First-principles data

Calculations on Fe2P-type Pt2Ge (P-62m) (compare: structure) with RPBE against the same structure yield an energy in RPBE above the lower structure in its try's report of 56 meV per atom.